First-principles data

r2SCAN+rVV10 predicts that Ba2SiSe4 (space group P21/m) has a net moment of 0.00 μB per atom.
r²SCAN gives Th2Zn17-type Sm2Fe15Al2 a bulk modulus of 120 GPa.
r²SCAN predicts that YPt5Al2 (space group I4/mmm) has a shear modulus of 74 GPa and a Young's modulus of 196.9 GPa.
r²SCAN predicts that Ba3Si4P6 (space group P2_1/m) has an electronic permittivity by r2SCAN of 8.62.
Experimentally, Co2FeAl (Fm-3m) has a saturation moment per atom of 1.38 μB. r²SCAN gives Co2FeAl (space group Fm-3m) a net moment of 1.25 μB per atom.
spin-polarised G₀W₀@HSE06 predicts that Ruddlesden–Popper Sr3V2O7 (space group I4/mmm) has a margin from the conduction edge up to the lowest empty d level by G0W0 from HSE06 of 0.00 eV.
HSE gives Ag2HgSiSe4 (space group Pmn2_1) a volume of 26.0 Å³ per atom.
r²SCAN gives antiperovskite Co3ZnN an energy of formation of -0.05 eV per atom.
r2SCAN+rVV10 predicts that KInO2 (space group R-3m) has a shear modulus of 57 GPa and a Young's modulus of 144 GPa.
r²SCAN predicts that Bi2SiO5 (space group Cmc2_1) has a net moment of 0.00 μB per atom.
r2SCAN+DMFT at 600 K gives La2ZnNiO6 (space group R-3) a magnetic ions' share of the states at the poorer edge of that gap of 0.00 %.
vdW-DF-cx predicts that Zr2AlSb3 (space group P-4m2) has a volume of 22.2 Å³ per atom.
spin-polarised G₀W₀@HSE06 (with r2SCAN+U's spin-orbit coupling added) gives Rb2NiO2 (space group I4/mmm) a splitting of the conduction edge between the spins by G0W0 from HSE06 with spin-orbit coupling of 0.00 eV, a band gap by G0W0 from HSE06 with spin-orbit coupling of 5.70 eV and a margin from the conduction edge up to the lowest empty d level by G0W0 from HSE06 with spin-orbit coupling of 0.00 eV.
r²SCAN gives Nb3Co3C (100) (space group Fd-3m) a surface energy of 2.82 J/m².
r²SCAN gives SrCu2O3 (space group Cmmm) a net moment of 0.00 μB per atom.
LDA gives Ti2Ni-type Hf2Co a density of 13.65 g/cm³, an energy above competing phases of 37 meV/atom and a states at Fermi level of 0.88 per eV per atom.
r²SCAN gives LaVGe3 (space group P6_3/mmc) a net moment of 0.00 μB per atom.
r²SCAN predicts that CeO (space group Fm-3m) (no spin) has a volume of 15.3 Å³ per atom.
r²SCAN predicts that AgMg2AlSe4 (space group Pmn2_1) has a calculated least direct gap of 2.57 eV.
r²SCAN gives Lu6Ni2Ga (100) (space group Immm) (no spin) a work function of 2.96 eV.
In the lab, BaZrO3 (Pm-3m) shows a density of 6.26 g/cm³ (cubic, theoretical density). r²SCAN predicts that cubic BaZrO3 (space group Pm-3m) has a density of 6.18 g/cm³, an energy above competing phases of -52 meV/atom and a cohesive energy of 6.85 eV/atom.
r2SCAN+U predicts that Al2VF9 (space group P-3m1) has a shear modulus of 68 GPa and a Young's modulus of 173 GPa.
r²SCAN gives Ca5Si2N6 (space group C2/m) a bulk modulus of 104 GPa.
r2SCAN+U gives Ti3SnO8 (space group P2) a calculated band gap of 2.97 eV.